First-principles data

| crystal | symmetry | system | method | remark | result |
|---|---|---|---|---|---|
| ZrTiSe4 | P2/m | sheet, 1 layer | LDA (VWN) | doubtful | density of electronic states g(E) within roughly 0.2 eV on either side of the Fermi level 0.179 states/eV per atom |
| monoclinic ordered MgSn₁.₅Ge₁.₅O₄ | Pm, No. 6 | - | PBEsol | - | ΔHf -1.57 eV per atom |